Computed values

compound  case  method  remark  Ti 2p3/2 BE (vs. E_F, one-point calibration to experiment) [eV]
clean (100) surface of TiN  surface Ti atom (bonded to 5 N, and to As of the adsorbate; 0.1 Å below the adsorbate-free surface's top heavy atom) beside intact adsorbed AsH3, surface concentration Γ = 0.86 nm⁻²  RPBE ΔSCF on r²SCAN+rVV10 geometries  its lab check passed, but had no case like this; its calibration, in a metal, may not carry over  454.76
clean (001) face of TiSi2 in the C54 structure  surface Ti atom (bonded to 8 Si, and to C of the adsorbate; level with the adsorbate-free surface's top heavy atom) beside reacted GaEt3 (split into C4H10Ga (on Si and Ti) and C2H5 (on Si and Ti)), surface concentration Γ = 0.64 nm⁻²  r²SCAN ΔSCF on r²SCAN+rVV10 geometries  its lab check passed, but had no case like this; the thin slab distorts; the surface is metastable, as it has a lower form; its calibration, in a metal, may not carry over; other products may be lower  453.75